First-principles data

According to r²SCAN with HSE06 band edges, tantalum-site titanium (Ti_Ta) in beta-tantalum oxynitride (at the chemical potential limit most favorable to the defect) has an energy of defect formation with the Fermi level at the gap centre of 1.60 eV.
According to r²SCAN with HSE06 band edges, cadmium-site dysprosium (Dy_Cd) in tricadmium silicate (Cd3SiO5) (No. 129) (4d (0, 0, 0), growth limit minimizing the defect's ΔH_f) (remark: further charges may be stable) has an energy of defect formation with the Fermi level at the gap centre of -0.93 eV.
According to r²SCAN with HSE06 band edges, strontium-site lithium (Li_Sr) in SrSc2F8 (No. 12) (at the chemical potential limit most favorable to the defect) (remark: further charges may be stable) has an energy of defect formation with the Fermi level at the gap centre of -0.27 eV.
According to r²SCAN with HSE06 band edges, oxygen-site sulfur (S_O) in silicon oxide phosphate (Si5O(PO4)6) (No. 148) (at (0.02, 0.82, 0.41), Wyckoff 18f, defect E_form minimized over allowed chemical potentials) (remark: further charges may be stable) has an energy of defect formation with the Fermi level at the gap centre of 0.92 eV.
At the r²SCAN with HSE06 band edges level, S on N's site in Sc2(CN2)3 (R-3c) (in equilibrium with the phases into which the crystal would decompose) shows an energy of defect formation with the Fermi level at the gap centre of 2.13 eV.
According to r²SCAN with HSE06 band edges, Si on B's site in BaHf(BO3)2 (R-3c) (in the growth that favours it most) has an energy of defect formation with the Fermi level at the gap centre of 1.63 eV.
According to r²SCAN with HSE06 band edges, antisite arsenic on the gallium sublattice (As_Ga) in ZB gallium arsenide (at the chemical potential limit most favorable to the defect) has an energy of defect formation with the Fermi level at the gap centre of 1.50 eV.
According to r²SCAN with HSE06 band edges, copper-site chromium (Cr_Cu) in CuBSe2 (No. 33) (at the chemical potential limit most favorable to the defect) (remark: further charges may be stable) has an energy of defect formation with the Fermi level at the gap centre of 2.35 eV.